First-principles data

## fluorinated monoclinic HfO2(001), with 7.6 bridging F per nm², surface O atom (bonded to 2 Hf; 0.2 Å below the surface's top heavy atom; one of 4 alike)
r2SCAN+rVV10 results
remark: one of several forms of this termination; the surface is metastable, as it has a lower form
shortest bond length O-Hf: 1.92 Å
longest bond length O-Hf: 1.96 Å